Calculated properties

GeMgRb₂Te₄ [I4̄2m], (100) in-plane biaxial strain of +1.6% / HLE17 / calculated smallest direct gap 1.321 eV
Nb₂ScZn₆ [P6/mmm] / LDA (remark: doubtful: it includes the strain energy of another functional's geometry) / E_f -0.14 eV/atom